At the r2SCAN+rVV10//rev-vdW-DF2 level, the reaction HCOOH* → HCO* + OH* on Mo(110) precovered with 1.7 PhEt per nm² (1.75 nm² cell, PhEt: ethylbenzene) (remark: the same calculation in rev-vdW-DF2 missed its lab check on clean surfaces' barriers; the search may have missed a lower arrangement of the layer; any barrier to entering the layer is left out) shows an apparent activation barrier, referenced to the gas-phase reactant of -1.54 eV.